Calculated properties

Within rev-vdW-DF2, the reaction (CH3)2NNH2* → CH3N(CH2)NH2* + H* on Ir(111) precovered with 2.5 Me-amd per nm² (1.61 nm² cell, Me-amd: N,N'-dimethylacetamidinate) (remark: this method missed its lab check on clean surfaces' barriers; any barrier to entering the layer is left out) is found to have an E_a,app (from the gas-phase reactant) of -0.28 eV.

the reaction chd* → cyclo[CH2CHCHCHCHCH]* + H* on Ru(0001) precovered with 1.3 cod per nm² (1.59 nm² cell, chd: 1,3-cyclohexadiene, cod: 1,5-cyclooctadiene) was studied in r²SCAN+rVV10//rev-vdW-DF2 (remark: the same calculation in rev-vdW-DF2 missed its lab check on clean surfaces' barriers; any barrier to entering the layer is left out; the top lies below the separated reactants or products), where its E_a,app (from the gas-phase reactant) equals -2.41 eV.

Within optB88-vdW//rev-vdW-DF2, the reaction Ni(tmeda)Cl2* → Ni(tmeda)Cl* + Cl* on Ni/Si-terminated NiSi(111) precovered with 2.6 N(CH3)2 per nm² (1.54 nm² cell, tmeda: tetramethylethylenediamine) (remark: the same calculation in rev-vdW-DF2 missed its lab check on clean surfaces' barriers; the barrier may be too high, as the path starts above the reactants' lowest state; any barrier to entering the layer is left out) is found to have an E_a,app (from the gas-phase reactant) of -0.54 eV.

the reaction Rh(EtCp)(chd)* → Rh(cyclo[C(CHCH3)CHCHCHCH])(chd)* + H* on Rh(211) precovered with 7.3 CO per nm² (1.78 nm² cell, chd: 1,3-cyclohexadiene) was studied in RPBE//rev-vdW-DF2, where its E_a,app (from the gas-phase reactant) equals 2.07 eV.

the decomposition of SiH2I2* into SiHI2* and H* over Si-terminated C54 TiSi2(111) with CH3CH(CH3)O preadsorbed at 4.4 × 10¹⁴ cm⁻² (periodic surface cell of 1.36 square nanometres) was studied in r²SCAN+rVV10//rev-vdW-DF2 (remark: the same calculation in rev-vdW-DF2 missed its lab check on clean surfaces' barriers; the layer has a lower arrangement that the search missed; the surface itself rearranges; counts from the reactant's rearranged layer; the top may be too high, as its layer is in a higher form than the reactant's; the search may have missed a lower arrangement of the layer), where its E_a,app (from the gas-phase reactant) equals 1.92 eV.

MoO2Cl2* → MoOCl2* + O* on the Si-terminated tetragonal MoSi2(112) surface with 6.5 CH3/nm² preadsorbed (periodic surface cell of 1.24 square nanometres) was studied in RPBE//rev-vdW-DF2 (remark: the layer has a lower arrangement that the search missed; the surface itself rearranges; the layer rearranges into a higher form than its reference, and a lower one may exist; may include a further rebuilding of the surface), where its E_a,app (from the gas-phase reactant) equals 0.55 eV and its ΔΔE_TS (covered − clean, each vs. gas phase) equals 1.43 eV.

Within r²SCAN+rVV10//rev-vdW-DF2, the reaction Mo((CH3)3CN)2Cl2* → Mo(CH3C(CH2)(CH3)N)((CH3)3CN)Cl2* + H* on Mo(110) precovered with 9.1 CO per nm² (periodic surface cell of 1.75 square nanometres) (remark: the same calculation in rev-vdW-DF2 missed its lab check on clean surfaces' barriers; the surface itself rearranges; the layer rearranges into a higher form than its reference, and a lower one may exist; any barrier to entering the layer is left out) is found to have an E_a,app (from the gas-phase reactant) of -2.19 eV.

Within rev-vdW-DF2, the elementary step SiH2I2* → SiHI2* + H* on TaSi2(10-12) (Si termination) with CH3 pre-adsorbed at 7.9 per nm² (periodic surface cell of 1.53 square nanometres) (remark: this method missed its lab check on clean surfaces' barriers; the layer has a lower arrangement that the search missed; the surface itself rearranges; the saddle is mainly another motion than the bond's breaking) is found to have an E_a,app (from the gas-phase reactant) of 0.22 eV.

Within rev-vdW-DF2, the reaction Si3H8* → SiH3SiHSiH3* + H* on Ru/Si-terminated CsCl-type RuSi(110) precovered with 3.1 PF3 per nm² (0.97 nm² cell) (remark: this method missed its lab check on clean surfaces' barriers) is found to have an E_a,app (from the gas-phase reactant) of -1.66 eV and a ΔΔE_TS (covered − clean, each vs. gas phase) of 1.53 eV.

SiH2I2* dissociation into SiHI2* and H* on Si-terminated Mo3Si(110) with 8.9 preadsorbed Cl atoms per nm² (periodic surface cell of 1.35 square nanometres) was studied in r²SCAN+rVV10//rev-vdW-DF2 (remark: the same calculation in rev-vdW-DF2 missed its lab check on clean surfaces' barriers; the barrier may be too high, as the path starts above the reactants' lowest state; the surface itself rearranges; the layer rearranges into a higher form than its reference, and a lower one may exist), where its E_a,app (from the gas-phase reactant) equals 2.27 eV.

Within optB88-vdW//rev-vdW-DF2, the reaction Al(CH3)3* → Al(CH3)2* + CH3* on Al-terminated γ-TiAl(110) precovered with 4.4 N(CH3)2 per nm² (periodic surface cell of 1.37 square nanometres) (remark: the same calculation in rev-vdW-DF2 missed its lab check on clean surfaces' barriers; the saddle has no imaginary mode on a rigid slab; the layer rearranges into a higher form than its reference, and a lower one may exist) is found to have an E_a,app (from the gas-phase reactant) of 0.88 eV.

Within rev-vdW-DF2, the reaction SiH2Cl2* → SiHCl2* + H* on Si-terminated CoSi2(111) precovered with 2.7 Me-amd per nm² (1.49 nm² cell, Me-amd: N,N'-dimethylacetamidinate) (remark: this method missed its lab check on clean surfaces' barriers; the layer has a lower arrangement that the search missed; any barrier to entering the layer is left out) is found to have an E_a,app (from the gas-phase reactant) of -0.62 eV.